Formula	System	Method	Remark	Result
OH-covered a-SiO2 with 4.1 OH nm⁻²	reaction O-H* + (O)2HfCl2* → (O)3HfCl* + HCl (later ligand exchange; following O-H* + HfCl4 → O-HfCl3* + HCl and then O-H* + O-HfCl3* → (O)2HfCl2* + HCl; the grafted Hf is bonded to two O and one OH of the surface), slab model with a 1.45 nm² lateral cell	r2SCAN+rVV10	this method missed its lab check on barriers; one patch of a glass that a learned potential made	activation barrier 0.97 eV; reverse barrier (from the adsorbed products) 0.31 eV; overall barrier (largest rise from any state to a later one, desorption included) 1.32 eV
Si(100)-(2×1) slab, one OH plus one H per dimer, every OH on the same row side	etch step (*Si)2(*SiH)Si(OH) + HF(g) → (*Si)2SiF(OH) + *SiH2 (HF breaking the Si-Si dimer bond), periodic surface cell, 1.18 nm² in area	HSE06-D3(BJ)//r2SCAN+rVV10	r2SCAN+rVV10 missed its lab check on barriers; a higher saddle may lie on the way; a lower path may exist	activation barrier (from the adsorbed state) 2.06 eV; transition-state energy (relative to the separated reactants) 1.37 eV; reverse barrier 2.68 eV